First-principles data

Ti4MoAl5 in P4/m was studied in DFT (r2SCAN), where its largest atomic magnetic moment equals 0.23 μ_B, its saturation magnetic polarisation Js equals 0.03 T, its absolute spin polarisation at the Fermi level equals 5 % and its ferromagnetic stabilization energy relative to the lowest competing magnetic order equals 0.0 meV per magnetic atom.
Within r2SCAN+rVV10, defect chalcopyrite HgAl2Te4 is found to have a mass per unit volume of 5.65 g/cc, a signed distance to the hull of all other phases (positive above) of -28 meV per atom and an atomisation energy per atom of 3.06 eV per atom. Measurements on it find a density of 5.81 g/cm³ (defect chalcopyrite (uncertain)).
Within BEEF-vdW, Ca2CoNiSi6 in Amm2 (compare: mixture) is found to have a BEEF-vdW formation energy of -0.425 eV per atom, a σ(ΔEf) over the BEEF-vdW ensemble of 0.103 eV per atom, an uncertainty in the energy above the competing-phase mixture of 28 meV per atom and a share of ensemble functionals that energetically favor it over the mixture of competing phases of 42 %.
LaSe3 in Pm-3m was studied in DFT (PBE), where its formation energy per atom equals -0.94 eV per atom.
Within DFT (r2SCAN), Cu3SiTe3 in R-3 is found to have a formation energy per atom of -0.03 eV per atom.
tetragonal BiOBr in P4/nmm was studied in r2SCAN+D4, where its calculated electronic band gap equals 2.58 eV. As measured, BiOBr (P4/nmm) has a band gap of 2.8 eV.
ScSBr in P3m1 was studied in r2SCAN+rVV10, where its volume per atom equals 24.9 Å³ per atom.
Within DFT (r2SCAN), TiSi2O6(001) in C2 is found to have an IP of 8.50 eV.
Within DFT (PBE), Li2EuTe2 in P-3m1 is found to have a mass per unit volume of 4.98 g/cc, a signed distance to the hull of all other phases (positive above) of 7 meV per atom and an atomisation energy per atom of 3.30 eV per atom.
MgVCo2 in Fm-3m was studied in DFT (r2SCAN), where its mass per unit volume equals 6.41 g/cc, its atomisation energy per atom equals 3.93 eV per atom and its DOS at the Fermi level equals 0.353 per eV per atom.
CrMn5C2 in Pmn21 was studied in DFT (PBE), where its largest atomic magnetic moment equals 1.02 μ_B, its saturation magnetic polarisation Js equals 0.00 T, its absolute spin polarisation at the Fermi level equals 0.0 % and its ferromagnetic stabilization energy relative to the lowest competing magnetic order equals -9 meV per magnetic atom.
Within DFT (r2SCAN), WRu3Ga2 in P-3m1 is found to have a N(EF) divided by the mean N(E) on the emptier side of 0.050 and an emptier-side mean DOS ⟨N(E)⟩ of 0.46 per eV per atom.
Within DFT (r2SCAN), EuYBeF7 in R3 (remark: the magnetic order is undecided) is found to have a largest atomic magnetic moment of 6.77 μ_B, a saturation magnetic polarisation Js of 0.62 T and a ferromagnetic stabilization energy relative to the lowest competing magnetic order of 0.0 meV per magnetic atom.
Ti5MoSi4 in P4/m was studied in DFT (r2SCAN), where its formation energy per atom equals -0.78 eV per atom.
Within DFT (r2SCAN), Ti2TaCo6Ge3 in I4/mmm is found to have a formation energy per atom of -0.42 eV per atom.
Within r2SCAN+rVV10, Rb3SeS2 in P31m is found to have a magnetic moment of 0.00 μB per atom.
Within r2SCAN+U, Li2FeTiO4 in Cm is found to have a largest atomic magnetic moment of 3.39 μ_B, a saturation magnetic polarisation Js of 0.00 T and a ferromagnetic stabilization energy relative to the lowest competing magnetic order of -58 meV per magnetic atom.
Ca6PbSn2 in P-3m1 was studied in hybrid DFT (HSE06), where its calculated minimum direct band gap equals 1.04 eV.
Within r2SCAN+U+rVV10, Co4O5 in P-1 is found to have a calculated electronic band gap of 0.75 eV.
MgV2H6 in I4/mmm was studied in hybrid DFT (HSE06), where its volume per atom equals 7.2 Å³ per atom.
Within DFT (r2SCAN), LiNi2TeO6 in R3 is found to have a formation energy per atom of -1.32 eV per atom.
Within PBEsol+DMFT at 600 K with a fixed double counting, paramagnetic, KCoIO6 in P312 (double counting: fixed, kelvin: 600) is found to have a largest long-lived local moment along one axis in paramagnetic DMFT of 1.0 μ_B and a max. local √⟨m_z²⟩ (DMFT) of 1.54 μ_B.
Na2CrS2 in Cmc21 was studied in DFT (PBE), where its largest atomic magnetic moment equals 3.19 μ_B, its saturation magnetic polarisation Js equals 0.00 T and its ferromagnetic stabilization energy relative to the lowest competing magnetic order equals -32 meV per magnetic atom.
Mn6CoB6 in Cmmm (double counting: fixed, kelvin: 600) was studied in PBEsol+DMFT at 600 K with a fixed double counting, where its magnetic-ion PDOS normalized to the total DOS at the poorer DMFT gap edge (0 when the gap is absent or determined by a wide band) equals 0.0 %.